Simulation summary

the reaction TiCpCl3* → Ti(cyclo[CCHCHCHCH])Cl3* + H* on Al-terminated Al3Ti(110) precovered with 17.1 H per nm², 1.4 nm² cell; rev-vdW-DF2 (remark: the surface itself rearranges; the layer rearranges into a higher form than its reference, and a lower one may exist; the search may have missed a lower arrangement of the layer); d(C–H) at the transition state for the bond being cleaved: 1.46 Å; magnitude of the TS imaginary frequency with the slab atoms held fixed: 1101 cm⁻¹; transition-state net Bader charge of the adsorbate: -1.78 e; zero-point energy contribution to the forward activation barrier: -0.21 eV
V_N near the interface of coherently strained Al0.25Ga0.75N on GaN(0001), 4.2 Å into the GaN from interface 1, the Ga face, (0001), of GaN against Al0.25Ga0.75N, total charge +2, reaction: H in the N vacancy → the vacancy + H on a nearby anion; HSE06 + transition-state theory with a kT/h prefactor (remark: one path at one site in one model; the products have a lower arrangement; not checked against measurements); log10 k_−1 (k_−1 in s⁻¹, reverse step, ZPE-corrected) at 125 °C: 3.4; log10 k_−1 (k_−1 in s⁻¹, reverse step, ZPE-corrected) at 400 °C: 7.5
the Mo adatom on Si-terminated C11b MoSi2(101), ideal cut, lowest-energy termination; PBEsol + transition-state theory with r2SCAN vibrations (remark: the same calculation in r2SCAN missed its lab check on pure metals' adatoms; this ideal face wouldn't be stable in equilibrium; may not be converged with the cell's size); log10 [δ_sD_s (cm³/s)] along [010], 100 °C, stoichiometric compound: -49.5; log10 [δ_sD_s (cm³/s)] along [010], 300 °C, stoichiometric compound: -35.3; log10 [δ_sD_s (cm³/s)] along [010], 400 °C, stoichiometric compound: -31.4
amorphous In-Zn oxide (In:Zn = 1:5), O atom (bonded to 1 In and 3 Zn; to 2 In and 2 Zn without the defect; 2.79 Å from the defect) at an O vacancy with one H 4.0 Å away (charge -1; as H on metal; the missing O was bonded to 4 Zn; the metals nearest to the vacant site are In at 1.9 Å, Zn at 2.0 Å, Zn at 2.0 Å, Zn at 2.0 Å and In at 3.2 Å); HSE06 on r2SCAN geometries (remark: such values missed their lab check; a learned potential made the glass; it may ionize in a larger cell; metals trap two of the electrons, and in HSE06 such forms are almost never as stable as charge +1); C_Q (e²qQ/h) of ¹⁷O: -2.88 MHz
W2N (space group I4_1/amd), freestanding 0.48-nm-diameter nanowire oriented along the [110] direction, 9 atoms per repeat, as W6N3; PBEsol on rescaled r2SCAN geometries (remark: partly reconstructed from the ideal cut; functionals differ widely on its moments); N(EF): 0.387 states/(eV atom)
hydroxylated (101) face of α-cristobalite SiO2 with 4.9 OH nm⁻² present as single silanols, band of the O-H stretch of hydrogen-bonded OH bonded to Al and Si (one mode per cell) at the reacting site after the step O-SiMe3* + AlCl3 → O-AlCl2* + SiMe3Cl (earlier: SiMe3(NMe2) binds at O-H and loses NMe2 as HNMe2), 1.6 nm² cell; r2SCAN+rVV10 (remark: not checked against measurements; the product may have lower forms); IR intensity per cell with the field normal to the surface: 1.3 km/mol
alpha-Al2O3, Al vacancy paired with a Ge dopant on an Al site, in its lowest form at each charge; HSE06 (remark: not checked against measurements); defect relaxation volume in charge state -2 at EF = E_VBM: 5.1 Å^3; defect relaxation volume in charge state -2 at EF = E_CBM: -11.3 Å^3; ∂E^f/∂ε_biax, (001) plane, tensile ε > 0, q = -2, EF = VBM: -223 meV/%; dE_f/dε (uniaxial stress ∥ [100], tensile ε > 0, q = -2, EF = E_VBM): -78 meV/%
non-crystalline In-Ga oxide of metal composition In:Ga = 3:1, O atom (neighbours Ga at 1.81 Å (which has 4 O), In at 2.09 Å (5 O), In at 2.13 Å (6 O)), defect-free, quenched sample 5, 1 eV broadening, energy scale calibrated to ZnO's measured peak; r2SCAN with half a core hole (remark: such values missed their lab check; a learned potential made the glass); oxygen K-edge photoabsorption onset (defined by σ reaching 0.25 Mb): 532.15 eV; absorption-weighted mean photon energy ⟨E⟩ at the O K edge from 528 to 548 eV: 538.76 eV; energy of the 1st of 2 peaks in the oxygen K-edge X-ray absorption spectrum: 535.0 eV; energy of the 2nd of 2 peaks in the O K-edge XANES: 538.0 eV